Calculations on BaRhZn$_3$ (space group Pm-3m) with r2SCAN yield a small-sphere absorption in water over the 400–700 nm range of 15 μm²/μm³ and a small-sphere absorption in water over the 700–1350 nm range of 14 μm²/μm³.
Calculations on BiIn$_2$PdS$_6$ (space group P2$_1$/m) with r2SCAN+rVV10 (remark: elastically unstable) yield a density ρ of 4.96 g/cc.
With r2SCAN, we obtain for Ge$_6$Mn$_6$Tm (space group P6/mmm) a Mn–Ge nearest-neighbor distance of 2.51 Å, a shortest Ge–Ge bond length of 2.54 Å and a Tm–Ge nearest-neighbor distance of 2.79 Å.
Calculations on KHgI (space group P4/nmm) with r2SCAN+rVV10 yield a calculated min. direct gap of 1.98 eV and a calculated electronic band gap E$_g$ with SOC included of 0.92 eV.
Calculations on BaF$_6$La (space group P-1) with r2SCAN shifted to the HSE06 gap yield an index of refraction at 589 nm for light polarized 31° from the c-axis of 1.61, a 589 nm refractive index along an indicatrix axis inclined at 50° to b of 1.76 and an index of refraction at 589 nm along a principal axis tilted 39° from a of 1.90.
With r2SCAN, we obtain for Li$_2$Sb (space group P-62c) an interband ε$_2$ at 3 eV of 4.9 and an interband ε$_2$ at 5 eV of 8.6.
With r2SCAN, we obtain for Al$_2$Ba$_2$CaPt$_7$ (space group R-3m) a mean atomic volume of 19.7 Å³/atom.
With r2SCAN, we obtain for CoLaSi$_3$ (space group I4mm) a λ at the reflectance dip of 390 nm and a reflectance at the local minimum of the reflection spectrum of 47 %.
Calculations on InNi$_2$Sc (space group Pmma) with r2SCAN yield a number of 5p electrons per indium atom in filled states of 2.5 and a centroid of the occupied In 5p PDOS (E$_F$ = 0) of -3.00 eV.
Calculations on Mg$_3$RuY (space group P2$_1$/m) with r2SCAN yield an average QTAIM atomic volume of Y of 17.8 Å3, an average QTAIM atomic volume of Mg of 15.3 Å3 and an average QTAIM atomic volume of Ru of 46.2 Å3.
Calculations on NaPbVO5 (space group C2/c) with r2SCAN + spin-orbit coupling yield a hole-band spin splitting of 0.00 meV, a linear-in-k valence-band spin-splitting parameter of 0.00 eV Å, a spin splitting Δ$_{CB}$ of 0.00 meV and a spin-splitting coefficient α for conduction electrons of 0.00 eV Å.
Calculations on Mn3VSe8 (space group R-3m) with r2SCAN+rVV10 yield an average Mn Bader charge of 1.14 e, an average V Bader charge of 1.43 e and an average Se Bader charge of -0.60 e.
Calculations on Pd3AuB (space group C2/m) with r2SCAN yield an ε′(633 nm) of -6.8 and an imaginary permittivity ε″ at 633 nm of 14.
With r2SCAN+U, we obtain for CaLaCoFeO6 (space group Pc) a modulus of the lanthanum nuclear quadrupole coupling e²Qq/h of 46.1 MHz, a position of the highest-frequency peak in the lanthanum NQR spectrum of 9.57 MHz, a V$_{zz}$(Co) of 12.0 ×10²¹ V/m², an EFG asymmetry parameter η at the Co site of 0.05, a modulus of the cobalt nuclear quadrupole coupling e²Qq/h of 122 MHz and a position of the highest-frequency peak in the cobalt NQR spectrum of 26.1 MHz.
With r2SCAN, we obtain for Hf4IrBi2 (space group I4/mcm) a shortest Ir–Ir bond length of 2.66 Å, a Hf–Ir nearest-neighbor distance of 2.76 Å and a Hf–Bi nearest-neighbor distance of 3.05 Å.
Calculations on AlSnY$_2$ (space group P2$_1$/m) with r2SCAN yield a density of electronic states at ε$_F$ of 0.65 per eV per atom.